Calculated properties

Task: estimate the DD-RSH-CAM result for Sn on Se's site in Ge4Se3S in P-1 (an ordered alloy, on the 2i site with 3 Ge neighbours at a mean 2.57 Å) (remark: a further charge may be stable; a lower state may be missing).
Answer: lowest stable charge -2 e

Task: estimate the HSE06 on r2SCAN geometries result for a Zn atom (bonded to 4 O; 3.67 Å from the defect) at an O vacancy (charge +2; the missing O was bonded to 2 Ga and 1 Zn; nearest metals Ga at 1.9 Å, Zn at 2.6 Å, Ga at 2.6 Å, Ga at 3.3 Å and Zn at 3.4 Å) in a-InGaZnO (In:Ga:Zn = 1:3:2) (remark: such values missed their lab check; a learned potential made the glass).
Answer: quadrupole coupling C_Q of ⁶⁷Zn -18.4 MHz

Q: What does ωB97M-V/SMD//B3LYP-D4 give for the aqueous reaction Si(CH3)F2-OSiH3 + H2O (Si–O cleavage, low-k organosilicate cluster model) (3 further explicit waters, in pure water, associative path) (remark: this method missed its lab check)?
A: The gas-phase electronic part of the Gibbs energy barrier at 25 °C is 84.3 kJ/mol, the continuum solvation part of the Gibbs energy barrier at 25 °C is -56.0 kJ/mol, the zero-point part of the Gibbs energy barrier at 25 °C is -1.4 kJ/mol, the thermal enthalpy part of the Gibbs energy barrier at 25 °C is -2.5 kJ/mol and the entropic (-TΔS) part of the Gibbs energy barrier at 25 °C is 49.4 kJ/mol.

Q: What does r2SCAN meta-GGA give for substitutional Si on the Al site (Si_Al) in theta-aluminum oxide in #12 (on the Al site with 4 O neighbours at a mean 1.77 Å, net spin 1 μB at charge 0 and 0 μB at charge -1) (remark: one charge is never the lowest (negative U))?
A: The mass-weighted displacement ΔQ between the charge states (0/-1) is 1.66 amu^½ Å and the largest displacement of an atom between the charge states (0/-1) is 0.15 Å.

Task: estimate the r2SCAN on r2SCAN+rVV10 geometries result for a surface Cu atom (bonded to H and 7 Cu; level with the adsorbate-free surface's top heavy atom; one of 2 alike) beside the adsorbed product of the step H2O → OH* + H* (H2O dissociates at a bond to H) on bare (110)-oriented copper surface (coverage 0.93 per nm²) (remark: the product may have lower forms).
Answer: Bader charge of Cu (ground state) 0.11 e and Bader charge of Cu (with the core hole, counting its charge) 0.58 e

Q: What does HSE06 (relaxed in HSE06) + transition-state theory with r2SCAN prefactors give for V_O in a-In-Zn-O (In:Zn = 1:2) (156-atom sample no. 1) (remark: a learned potential made the glass; not checked against measurements)?
A: The log10 of the defect's diffusivity in cm²/s (charge +2, at 100 °C) is -19.0, the log10 of the defect's diffusivity in cm²/s (charge +2, at 200 °C) is -15.2, the log10 of the defect's diffusivity in cm²/s (charge +2, at 300 °C) is -12.8 and the log10 of the defect's diffusivity in cm²/s (charge +2, at 400 °C) is -11.2.

Task: estimate the harmonic transition-state theory on optB88-vdW//rev-vdW-DF2 result for the reaction Ti(N(CH3)2)3(Cp)* → Ti(N(CH3)2)2(Cp)* + N(CH3)2* on Si-terminated TiSi(210) (axes b < c < a) (remark: the same calculation in rev-vdW-DF2 missed its lab check on barriers).
Answer: log10 of the forward rate constant in s⁻¹ (200 °C) 4.8, log10 of the forward rate constant in s⁻¹ (300 °C) 6.0, log10 of the forward rate constant in s⁻¹ (400 °C) 6.9, log10 of the backward rate constant in s⁻¹ (300 °C, per site at unit coverages) -2.7 and log10 of the reaction probability per collision from the gas (300 °C) -2.1

Task: estimate the r2SCAN meta-GGA result for Ga interstitial in a-Zr41Si11N48 (relaxed from the largest voids, mean over sites) (remark: a learned potential made the glass).
Answer: Bader charge of Ga (at the easiest hop's saddle) -0.25 e, Bader volume of Ga (at the easiest hop's saddle) 21.2 Å³, magnetic moment of Ga (at the easiest hop's saddle) 0 μB and distance from Ga to its nearest atom (at the easiest hop's saddle) 2.15 Å